Calculated properties

- reduced-density amorphous InGaZnO4 (ρ = 5.24 g cm⁻³), O atom (bonded to 1 In, 1 Ga and 2 Zn; 2.24 Å from the defect) at an O vacancy (charge 0; the missing O was bonded to 2 Ga and 1 Zn; nearest metals Ga at 1.7 Å, Ga at 1.8 Å, Zn at 1.9 Å, Zn at 2.9 Å and Zn at 3.6 Å): r²SCAN (remark: not checked against measurements; a learned potential made the glass; with the core hole its sign may differ) initial-state contribution to the O 1s binding energy shift from the average over O atoms in the defect-free film 0.29 eV, initial-state O 1s core-level binding energy shift relative to the same atom in the defect-free structure 0.17 eV